According to r2SCAN, hexagonal iridium aluminum germanide IrAl6Ge2 [P-62m] has a DOS at EF with SOC of 0.17 per eV per atom.

At the r2SCAN level, orthorhombic niobium tungsten silicide NbWSi [Pnma] shows a DOS at EF with SOC of 0.55 per eV per atom and a spin-orbit-corrected cohesive energy E_coh of 6.63 eV atom⁻¹.

At the r2SCAN level, rhombohedral Mg2Zr2Ir3 intermetallic [R-3m] shows a DOS at EF with SOC of 0.53 per eV per atom and a spin-orbit-corrected cohesive energy E_coh of 5.53 eV atom⁻¹.

According to r2SCAN, tetragonal Zr10CrSb4As [I422] has a DOS at EF with SOC of 0.71 per eV per atom.